Simulation summary

| formula | space group | functional | result |
|---|---|---|---|
| tetragonal RhHgPb | P4/mbm, no. 127 | r2SCAN+rVV10 | bulk modulus 99 GPa |
| orthorhombic Ce₂Pt₃Ge₅ | Ibam, no. 72 | r2SCAN meta-GGA | average volume per atom 19.3 Å³ per atom |